Computed values

According to SevenNet-l3i5 (machine-learned potential), La2CoO4 in Cmce (started as Cmce) has a ΔE relative to I4/mmm of -17.15 meV/atom.
According to GGA-PBEsol, WN in P63/mmc (remark: doubtful: it includes the strain energy of another functional's geometry) has a ΔE relative to I4/mmm of -192.7 meV/atom.
According to r²SCAN, orthorhombic BaS2 in #65 (remark: doubtful: it includes the strain energy of another functional's geometry) has a ΔE relative to I4/mmm of 8.76 meV/atom.
According to DFT-LDA, cubic FHg in #216 (remark: doubtful: it includes the strain energy of another functional's geometry) has a ΔE relative to I4/mmm of 441.4 meV/atom.
At the GGA-PBE level, tetragonal AgNaO in #139 (I-4m2 symmetry prior to optimization) (remark: doubtful: it includes the strain energy of another functional's geometry) shows a ΔE relative to I4/mmm of -0.01 meV/atom.
At the PET-OMAD-S (machine-learned potential) level, HgBr in P63mc (remark: doubtful: it includes the strain energy of another functional's geometry) shows a ΔE relative to I4/mmm of 321.2 meV/atom.
According to SevenNet-0+D3(BJ) (machine-learned potential), orthorhombic O5Ta2 in #55 (remark: doubtful: it relaxed to a cell whose proportions differ from the given one's by over 8%) has a ΔE relative to I4/mmm of -53.52 meV/atom.
At the GGA-PBE level, BaC2 in R-3m shows a ΔE relative to I4/mmm of 79.54 meV/atom.
At the MACE-MPA-0 (machine-learned potential) level, cristobalite O2Si in #92 shows a ΔE relative to I4/mmm of -9.18 meV/atom.
At the SevenNet-0+D3(BJ) (machine-learned potential) level, orthorhombic BaO2 in #62 shows a ΔE relative to I4/mmm of 45.06 meV/atom.
At the PBEsol+D3(BJ) level, tetragonal AgCsO in #139 (I-4m2 symmetry prior to optimization) (remark: doubtful: it includes the strain energy of another functional's geometry) shows a ΔE relative to I4/mmm of 0.02 meV/atom.
According to GGA-PBEsol, fcc Cu (remark: doubtful) has a ΔE relative to I4/mmm of -40.21 meV/atom.